With DD-PBE0 on HSE06 geometries, we obtain for the complex formed by a substitutional zirconium impurity at the hafnium site and a substitutional tantalum impurity at the hafnium site in hafnium oxide in Pca2_1 (charge -1, spin 1, about C1 symmetry, nucleus: O with 2 Hf at 2.11 to 2.15 Å, 1 Ta at 2.18 Å and 1 Zr at 2.24 Å, 2.18 Å from the atom with the most spin) (remark: the electron may be partly the host's own) an isotropic ¹⁷O hyperfine constant A_iso of 0.31 MHz, a uniaxial hyperfine constant b of the oxygen-17 nucleus (A∥ = a + 2b) of 2.27 MHz, a quadrupolar coupling constant χ of oxygen-17 of -1.71 MHz and a Voronoi atomic spin population ρ of 0.080 electrons.
Calculations on R3m InGaZnO4 with Sn substituted for 4% of the Zn atoms (4.9×10²⁰ cm⁻³) (crystal with Ga and Zn in separate layers, periodic array of neutral dopants, at the undoped r2SCAN lattice, no spin-orbit coupling) with LAK on r2SCAN geometries (remark: not checked against measurements) yield a Fermi energy measured from the bottom of the conduction band in the dopant-free host with as many added electrons and a uniform neutralizing background of 1.109 eV.